DFT results

According to detailed balance with unit sticking on r2SCAN+rVV10//rev-vdW-DF2, CH3CHCH2 on Si-terminated NbSi2(10-12) (remark: the same calculation in rev-vdW-DF2 missed its lab check on binding energies) has a desorption rate constant at 200 °C, log10(k/s⁻¹) of 4.9, a desorption rate constant at 300 °C, log10(k/s⁻¹) of 7.2 and a desorption rate constant at 400 °C, log10(k/s⁻¹) of 8.7.

According to rev-vdW-DF2//r2SCAN+rVV10, the reaction N-H* + Si2H6 → N-SiH3* + SiH4 (first ligand exchange) on β-Si3N4(0001) with 6.0 NH2 and 6.0 NH per nm² (1.50 nm² cell) (remark: r2SCAN+rVV10 missed its lab check on barriers) has an Ea (relative to the adsorbed state) of 1.24 eV, a relative energy of the transition state (zero = separated reactants) of 0.99 eV, an Ea,rev (from adsorbed products) of 1.81 eV and an Ea,overall incl. desorption (largest energy increase from any state to a later one) of 1.24 eV.

According to DFT-LDA, perovskite CaTiO3:Hf (3 Hf_Ti per 8 f.u.) (one quasi-random cell, stress-free, space group P1, pseudocubic axes a ≤ b ≤ c) (remark: the same calculation in PBEsol on the r2SCAN+rVV10 structure missed its lab check) has an optical dielectric constant along the a axis of 5.42, a high-frequency dielectric constant along b of 5.45 and a high-frequency dielectric constant along c of 5.42.

According to r²SCAN, an O atom (bonded to 4 Zn at 1.94 to 2.22 Å) in In-Zn-O in the amorphous phase (In:Zn at. ratio 1:3) (defect-free, quenched sample 4) (remark: such values missed their lab check; a learned potential made the glass) has an electric quadrupole coupling constant C_Q of the O-17 nucleus of 2.69 MHz and an EFG asymmetry parameter η of 0.46.